formula, symmetry, method, calculated smallest direct gap [eV]
ScAlCO, R-3m, DFT-r2SCAN, 1.473
SiGe5, P2_1, DFT (LDA), 0.733